crystal  case  theory  length of the W–N bond to the leaving group [Å]
first intermediate in the aqueous cleavage of the W-N bond of WO2(OH)-NHWO2OH (a cluster model of the oxidised surface of a nitride of W) by H3PO4  3 further explicit waters, etchant at 1 mol/L, a path on which the metal first binds the new group; at this point: with the bond whole and a new group other than water on the metal  B3LYP-D4/C-PCM  2.192